DFT results

When a neutral Sc vacancy (site 1 of 3) in Y2Sc3InN6 [Pm] (24-atom cell) is calculated with r2SCAN, the mean outward shift of the defect site's first shell of neighbours is 0.187 Å and the largest shift of a host atom is 0.212 Å.